DFT results

| Formula | Case | Theory | Remark | Result |
|---|---|---|---|---|
| aqueous cleavage of the Si-N bond of Si(NH2)2(OH)-NHSiH3 (a cluster model of silicon nitride) by water (helped by NH4⁺) | with 3 extra explicit water molecules and 1 M etchant, via an associative route | ωB97M-V/SMD//B3LYP-D4 | this method missed its lab check; ωB97M-V's Si-N barriers are far below those from measured etch rates | maximum Gibbs energy rise from the reactants or any minimum to a later transition state at 25 °C 43.6 kJ/mol; base-10 logarithm of the per-bond Eyring rate in s⁻¹ at 25 °C and an etchant concentration of 1 mol L⁻¹ 5.2; base-10 logarithm of the second-order rate constant per bond in L/(mol·s) from the Eyring equation at 25 °C and infinite dilution 5.2 |
| cleavage of the Ti-N bond by aqueous F⁻ in the Ti(OH)3-NH2 cluster model of an oxidized Ti nitride surface | explicit solvation by 3 further H2O, 1 mol dm⁻³ etchant, mechanism in which the metal first coordinates the new ligand | ωB97M-V/SMD//B3LYP-D4 | this method missed its lab check; the metal has fewer neighbors than in many solids, so may react far more easily than its film; the metal may hold too few waters; ωB97M-V's barriers on metals are below measured ones | maximum Gibbs energy rise from the reactants or any minimum to a later transition state at 25 °C 23.4 kJ/mol; base-10 logarithm of the per-bond Eyring rate in s⁻¹ at 25 °C and an etchant concentration of 1 mol L⁻¹ 8.7 |
| Si-F cleavage by NH3(aq) in SiF3-F | with 3 extra explicit water molecules and 1 M etchant, via an associative route | DLPNO-CCSD(T)/CBS//B3LYP-D4 plus ωB97M-V/SMD solvation | this method missed its lab check | maximum Gibbs energy rise from the reactants or any minimum to a later transition state at 25 °C 82.8 kJ/mol; base-10 logarithm of the per-bond Eyring rate in s⁻¹ at 25 °C and an etchant concentration of 1 mol L⁻¹ -1.7 |
| aqueous cleavage of the Si-Ge bond of Si(OSiH3)(GeH3)2-GeH3 (a cluster model of SiGe under its native oxide) by water | in pure water, 3 extra waters treated explicitly, associative pathway other than the most favorable one found | ωB97M-V/C-PCM//B3LYP-D4 | this method missed its lab check; ωB97M-V's barriers for Ge and SiGe are far above those from measured etch rates | maximum Gibbs energy rise from the reactants or any minimum to a later transition state at 25 °C 106.7 kJ/mol |
| NH3-promoted Si–O hydrolysis in water of Si(OSiH3)2(CH3)-OSiH3 (a cluster model of low-k organosilicate glass) | with 3 extra explicit water molecules and 1 M etchant, via an associative route | PBE0-D3(BJ)/SMD//B3LYP-D4 | this method missed its lab check | maximum Gibbs energy rise from the reactants or any minimum to a later transition state at 25 °C 75.1 kJ/mol; base-10 logarithm of the per-bond Eyring rate in s⁻¹ at 25 °C and an etchant concentration of 1 mol L⁻¹ -0.4 |
| Si–O bond cleavage in SiF3-OSiH3 (a cluster model of SiO2) by F⁻ in aqueous solution | 3 additional explicit water molecules, 1 M etchant, associative pathway, not the lowest path found | ωB97M-V/C-PCM//B3LYP-D4 | this method missed its lab check; rough, as a constrained structure stands in for a saddle | maximum Gibbs energy rise from the reactants or any minimum to a later transition state at 25 °C 43.2 kJ/mol |